DFT results

| Formula | Symmetry | Case | Method | Result |
|---|---|---|---|---|
| GaSBr | Pmmn | - | SevenNet-0+D3(BJ) (machine-learned potential) | G$_H$ 16.39 GPa; Hill Young's modulus E$_H$ 40.76 GPa; ν$_{VRH}$ 0.243 |
| PbGe$_5$ | C2/m | uniaxial [100] strain of +1.5% | GGA-PBE | average DOS within approximately ±0.4 eV of the Fermi level 0.220 states/eV per atom; stress along the uniaxial loading direction (positive for tension) 1.072 GPa |
| TiTe$_2$ (titanium(IV) telluride) | - | 2D form, both in-plane lattice constants changed by +3.6% | r²SCAN | average DOS within approximately ±0.2 eV of the Fermi level 0.322 states/eV per atom |
| Sc$_3$CuS$_3$Te$_2$ | P$\bar{6}$2m | - | GGA-PBE | calculated E$_g$ (direct) 1.242 eV |